{"compound": "HfNi4Cu", "space_group": "F-43m", "method": "DFT-HSE06", "computed E_g [eV]": 0.00}
{"compound": "RbK4AuP2", "space_group": "R-3m", "method": "vdW-DF-cx", "remark": "doubtful", "hole effective mass (harmonic mean over directions) [mₑ]": 1.604}
{"compound": "Ag3Rh", "space_group": "P6_3/mmc", "method": "DFT-PBEsol", "bulk resistivity at room temperature [μΩ·cm]": 14.6}
{"compound": "KLu2NbO6", "space_group": "C2/m", "method": "DFT-PBEsol", "Θ_D (elastic) [K]": 354.1}
{"compound": "CuSiSbS", "space_group": "R3m", "method": "DFT-r2SCAN", "formation enthalpy [eV atom⁻¹]": -0.21}
{"compound": "MgCdSTe", "space_group": "P3m1", "method": "PET-OMat-S+D3(BJ) (machine-learned potential)", "V/N [Å³/atom]": 28.6}
{"compound": "Ti4AgZn", "space_group": "P4/mmm", "method": "DFT-PBEsol", "V/N [Å³/atom]": 16.1}
{"compound": "WMoPt4", "space_group": "P4/mmm", "system": "+2.4% [001] uniaxial strain", "method": "DFT-HSE06", "mean density of states in a window of roughly ±0.2 eV centred on E_F [states/eV per atom]": 0.503, "stress along the uniaxial loading direction (positive for tension) [GPa]": 6.882}
{"compound": "HfZr2C3", "space_group": "P3m1", "system": "-0.8% (0001) biaxial strain", "method": "mTASK", "computed E_g [eV]": 1.05}
{"compound": "ScSI", "space_group": "R-3m", "method": "r²SCAN+D3(BJ)", "average electron effective mass [mₑ]": 2.14}
{"compound": "AlGa2B2P5", "space_group": "Imm2", "method": "DFT (LDA)", "remark": "doubtful: the gap is so narrow that the bands may be inverted", "hole effective mass (harmonic mean over directions) [mₑ]": 0.405}
{"compound": "Si3Ge3N8", "space_group": "R-3m", "method": "DFT-PBEsol", "average electron effective mass [mₑ]": 0.33}